Calculated properties

Formula & Space group & System & Theory & Remark & DOS within ~0.2 eV of E$_F$ [states/eV per atom] \\
\hline
orthorhombic TaNb$_3$O$_8$ & Cmmm & (0 1 0)-oriented surface, 10.5 Å film & DFT-PBE & - & 0.453 \\
rocksalt NbC & - & (0 0 1)-oriented surface, 4.4 Å film & DFT (LDA) & - & 0.368 \\
GaHg & P213 & (001) surface, 8.6 Å film & DFT-PBE & doubtful & 0.276 \\
PdTe$_2$ & - & slab model of the (10$\bar{1}$0) surface, about 10 Å thick & DFT (r2SCAN) & doubtful & 0.256 \\
2H-TaS2 & P63/mmc & sheet, 4 layers & PBE+D3(BJ) & - & 0.739 \\
cubic WAl$_{12}$ & Im$\bar{3}$ & (0 0 1)-oriented surface, 3.8 Å film & DFT-PBEsol & doubtful & 0.652 \\
hexagonal AgAl & P$\bar{6}$m2 & (11$\bar{2}$0)-oriented surface, 7.3 Å film & DFT-PBE & - & 0.294 \\
TaTe$_4$ & - & slab model of the (110) surface, about 9 Å thick, with Se for the outermost Te & DFT-PBEsol & - & 0.433 \\